DFT results

Compound, Space group, Case, Functional, Remark, Result
alpha-quartz SiO2, P3221, "interstitial copper, charge +2, spin 1/2, about C1 symmetry, nucleus: O with 2 Si at 1.63 to 1.67 Å, 2.4 Å from the atom with the most spin", hybrid DFT (HSE06), -, "¹⁷O Fermi contact term -12.2 MHz; oxygen-17 anisotropic hyperfine constant b, defined by A∥ = a + 2b -3.15 MHz; ∫(ρ↑ − ρ↓) dV over the atom's Voronoi cell 0.014 electrons; local s-channel spin population (PAW-sphere projection) 0.002 electrons; local p-channel spin population (PAW-sphere projection) 0.013 electrons"
monoclinic HfO2, -, "oxygen divacancy, charge -1, spin 1/2, on the O site with 4 Hf at a mean 2.20 Å and the O site with 4 Hf at a mean 2.20 Å, about Ci symmetry, nucleus: O with 3 Hf at 2.03 to 2.11 Å, 3.6 Å from the atom with the most spin, mean of 2 alike", r²SCAN on HSE06 geometries, in a test radical the isotropic part was over 25% off the all-electron value, "¹⁷O Fermi contact term -6.57 MHz; oxygen-17 anisotropic hyperfine constant b, defined by A∥ = a + 2b -2.12 MHz"
α-Al2O3, -, "oxygen vacancy complexed with a silicon-for-aluminum substitution, charge -2, spin 1/2, about C1 symmetry, nucleus: O with 3 Al at 1.78 to 1.85 Å, 2.37 Å from the atom with the most spin", DD-PBE0 on HSE06 geometries, -, "¹⁷O Fermi contact term -83.7 MHz; oxygen-17 anisotropic hyperfine constant b, defined by A∥ = a + 2b -10.7 MHz; ∫(ρ↑ − ρ↓) dV over the atom's Voronoi cell 0.080 electrons"